Simulation summary

According to HSE06+D3, a sheet of SiP [R-3m] (2 layers) has a ⟨d_NN⟩ of 2.255 angstrom, a thickness d from the bottommost to the topmost atom of 11.98 angstrom and a mean interlayer d-spacing of 7.671 angstrom.

At the r2SCAN level, the Gd1 Hg1(110) surface [Pm-3m, #221] (t_film = 7.8 Å) shows a work function of 3.47 eV.

According to PET-OMAD-S+D3(BJ) (machine-learned potential), Al3 Ga2 In1 P2 Sb4 [P1, #1] has a bulk modulus of 60 GPa.

According to HSE06, Ir substituting for Al in A15 Nb3Al [Pm-3n] (1 in 8) has a substitutional energy of -1.55 eV.

According to BEEF-vdW, the Ag1 Cu5(010) surface [Cmmm, #65] (t_film = 21.9 Å) has a work function of 4.58 eV.

According to HSE06, the Pb_Si defect (site 5 of 6) in Ge2 Si3 Sn1 [Pm, #6] (1/12 substitution) has a calculated widest band gap in the vicinity of the Fermi level of 0.548 eV and a calculated E_LUMO − E_HOMO of 0.548 eV.

According to mBEEF, the Zr_Hf defect in Cr3 Hf2 W1 [R-3m, #166] (25% Zr doping) has a N(E) within ~0.4 eV of E_F of 0.702 states/eV per atom.

At the r2SCAN+rVV10 level, Sc3Zr3MnSb2 [P-62m] shows a N(E) within ~0.4 eV of E_F of 0.841 states/eV per atom, a DOS spin polarization near E_F of 33.83 % and a largest on-site spin moment of 3.021 μ_B.

According to HSE12s, the N_B defect (site 1 of 3) in B4 Y1 [P4/mbm, #127] (1/32 substitution) has a N(E) within ~0.4 eV of E_F of 0.111 states/eV per atom.

According to WC, the Pb_Ti defect in Hf1 N1 Ti2 [Cmmm, #65] (1/18 substitution) has a N(E) within ~0.4 eV of E_F of 0.608 states/eV per atom.

According to MACE-MPA-0 (machine-learned potential), the Al1 Co1 Rh2(11-20) surface [P3m1, #156] (t_film = 5.4 Å) has a surface energy σ of 1.82 J/m².

According to PBEsol, the Bi2 Ir1(001) surface [C2/m, #12] (t_film = 17.5 Å) has a surface energy σ of 0.64 J/m².

At the rev-vdW-DF2 level, the neutral V_Sb defect (site 3 of 3) in La2 Mn1 Rh3 Sb4 [P-4m2, #115] (30-atom simulation cell, with respect to the elemental phases) (remark: doubtful: it includes the strain energy of another functional's geometry) shows a ΔE_f of 2.39 eV.

According to SOGGA, the In2 Se1(001) surface [Cmcm, #63] (t_film = 6.0 Å) has a work function of 3.40 eV.

According to MACE-MPA-0+D3(BJ) (machine-learned potential), a neutral Zn vacancy (site 3 of 6) in MgZn6O7 [R3m] (42-atom cell, from the pure elements) has a ΔE_f of 4.88 eV.

According to r2SCAN, the (010) surface of Li2S [Pnma] (5.6 Å film) has a surface energy σ of 0.62 J/m².